{"compound": "Ca-doped m-Hf0.5Zr0.5O2 (P21/c), 3.12 cat% Ca, with 1.56% compensating O vacancies", "system": "ε_xx = ε_yy = +2% referred to the polar phase's (001) plane, this phase's own lowest-energy orientation, one SQS realization, Zr16Hf15CaO63", "method": "r2SCAN+rVV10", "mean Born effective charge of Ca [e]": 2.53, "mean Born effective charge of Hf [e]": 5.15, "mean Born effective charge of Zr [e]": 5.23, "mean Born effective charge of O [e]": -2.59}
{"compound": "Ca-doped m-ZrO2 (P21/c), 3.12 cat% Ca, with 1.56% compensating O vacancies", "system": "ε_xx = ε_yy = +2% referred to the polar phase's (111) plane, this phase's own lowest-energy orientation, one SQS realization, Zr31CaO63", "method": "r2SCAN+rVV10", "mean Born effective charge of Ca [e]": 2.60, "mean Born effective charge of Zr [e]": 5.29, "mean Born effective charge of O [e]": -2.64}
{"compound": "polar orthorhombic (Pca21) HfO2 with Ca on 3.12% of the cation sites and compensating vacancies on 1.56% of the O sites", "system": "(001) film, in-plane biaxial strain +3%, a single quasi-random Hf31CaO63 configuration", "method": "r2SCAN+rVV10", "mean Born effective charge of Ca [e]": 2.53, "mean Born effective charge of Hf [e]": 5.16, "mean Born effective charge of O [e]": -2.58}